Calculated properties

* Si(001)-(2×1) with SB steps lacking rebonded edge atoms and H passivation away from the reaction site, reaction NH3(g) → NH2* + H* (dissociative adsorption) at two neighbouring atoms of a step's edge (bare Si and bare Si), 4.73 nm² cell: rev-vdW-DF2//r²SCAN+rVV10 (remark: not checked against measurements) precursor-state adsorption energy before reaction (negative = bound) -1.52 eV, E(product) − E(separated reactants) -2.45 eV